Calculated properties

The etch step (*O)3Si(OH) + H2O(g) + H2O(g) → (*O)2Si(OH)2 + *OH + H2O(g) (H2O breaking the Si-O back bond, with a second H2O as the proton's relay) on α-quartz SiO2(10-10) with 7.6 vicinal silanols per nm² (1.31 nm² cell) was studied in HSE06-D3(BJ)//r2SCAN+rVV10 with a ωB97M-V cluster correction (remark: not checked against measurements), where its co-adsorption energy of both molecules before reaction (negative if bound) equals -1.24 eV, its reaction energy (from the separated reactants to the separated products) equals 1.86 eV and its reaction energy (from the separated reactants to the adsorbed products, before desorption) equals 1.13 eV.
The etch step (*Ge)2(*GeH)SiF + HF(g) + H2O(g) → (*Ge)(*GeH)SiF2 + *GeH + H2O(g) (HF breaking the Si-Ge back bond, with H2O as the proton's relay) on (100) surface of Si₀.₅Ge₀.₅ in the 2×1 reconstruction with one H at each end of every dimer (Si site with initial bond lengths Si-F 1.61 Å and Si-Ge 2.38, 2.39, 2.45 Å, breaking the 2.39 Å bond, 1.22 nm² cell) was studied in rev-vdW-DF2//r2SCAN+rVV10 (remark: not checked against measurements; one random arrangement of the alloy), where its co-adsorption energy of both molecules before reaction (negative if bound) equals -0.85 eV, its reaction energy (from the separated reactants to the separated products) equals -0.70 eV, its reaction energy (from the separated reactants to the adsorbed products, before desorption) equals -1.02 eV and its desorption energy of the gaseous product equals 0.31 eV.
The reaction N-SiH2(NEt2)* + NH3 + NH3 → N-SiH2(NH2)* + HNEt2 + NH3 (co-reactant's ligand exchange; following N-H* + SiH2(NEt2)2 → N-SiH2(NEt2)* + HNEt2; the grafted Si is bonded to one NH of the surface) on β-Si₃N₄(0001) (NH₂: 6.0/nm², NH: 6.0/nm²) (simulation cell of area 1.50 nm²) was studied in RPBE//r2SCAN+rVV10 (remark: not checked against measurements), where its co-adsorption energy of both molecules before reaction (negative if bound) equals -0.17 eV, its reaction energy (from the separated reactants to the separated products) equals -0.37 eV, its reaction energy (from the separated reactants to the adsorbed products, before desorption) equals -0.22 eV and its desorption energy of both gaseous products equals -0.15 eV.
The etch step (*Ge)2GeF2 + HF(g) + HF(g) → (*Ge)GeF3 + *GeH + HF(g) (HF breaking the Ge-Ge back bond, with a second HF as the proton's relay; once the site has reacted with 1 HF) on H-terminated Ge(111) (one H per surface Ge atom) (in-plane cell area of 1.25 nm²) was studied in rev-vdW-DF2//r2SCAN+rVV10 (remark: not checked against measurements), where its co-adsorption energy of both molecules before reaction (negative if bound) equals -0.90 eV, its reaction energy (from the separated reactants to the separated products) equals 0.01 eV, its reaction energy (from the separated reactants to the adsorbed products, before desorption) equals -0.30 eV and its desorption energy of the gaseous product equals 0.31 eV.